{"formula": "monoclinic Al4In2NP5", "sg": "Cm", "case": "+1.5% uniaxial strain along [100]", "xc": "r2SCAN", "volume [Å³ per atom]": 20.3}
{"formula": "Sn2GeSi5", "sg": "Pm", "xc": "LDA", "volume [Å³ per atom]": 23.2}